## elementary step HCOOH* → HCOO* + H* on F-covered Mo(110) with 7.1 preadsorbed F atoms per nm², slab cell with a surface area of 1.12 nm²
RPBE//rev-vdW-DF2 results
remark: not checked against measurements; the layer rearranges into a higher form than its reference, and a lower one may exist
surface reaction energy ΔE, each adsorbate in its own cell: -0.74 eV

## reaction Ru(EtCp)(dmpd)* + O* → Ru(cyclo[C(CHCH3)CHCHCHCH])(dmpd)* + OH* on Ru(10-11), dmpd: 2,4-dimethylpentadienyl
RPBE//rev-vdW-DF2 results
remark: this method puts whole depositions too far uphill; close to its periodic image, so may depend on the cell's size
surface reaction energy ΔE, each adsorbate in its own cell: -1.23 eV